1. monoclinic N2O3Zr8 in C2/m, #12: r²SCAN computed energy band gap 0.00 eV